1. monoclinic In6BiPt3 (Cm, monoclinic): r2SCAN (remark: doubtful: the cell and its end members may not have kept one structure) enthalpy of mixing ΔH_mix from the P-3m1 end members In3Bi2 and In3Pt2 76.25 meV/atom